Computed values

Calculations on transition state 2 for aqueous-phase rupture of the Y–O bond by F⁻ in an Y(OH)<sub>2</sub>(H<sub>2</sub>O)-OY(OH)<sub>2</sub>(H<sub>2</sub>O) cluster representing Y<sub>2</sub>O<sub>3</sub> (3 further explicit waters, etchant at 1 mol/L, a path on which the metal first binds the new group; at this point: Y-O breaks) with B3LYP-D4/C-PCM yield a distance between the central Y and the leaving O of 3.160 Å and a magnitude of the imaginary vibrational frequency of 72 1/cm.

With HSE06 ΔSCF on r²SCAN geometries, we obtain for an O atom (neighbours In at 2.15 Å (which has 6 O), In at 2.18 Å (5 O), In at 2.21 Å (5 O), In at 2.26 Å (5 O), Zn at 2.47 Å (4 O); 2.55 Å from the defect) at interstitial H (charge -1; as H on metal; nearest metals Zn at 1.7 Å, In at 1.9 Å, Zn at 2.9 Å, In at 2.9 Å and In at 3.4 Å) in amorphous InGaZnO4 of low density (5.53 g/cm³) (remark: not checked against measurements; a learned potential made the glass; usually not the lowest form at this charge; without the cell's charged background, about 0.2 eV higher per unit of positive charge) an O 1s XPS binding energy shift vs. the mean over O atoms in the defect-free film of -1.09 eV.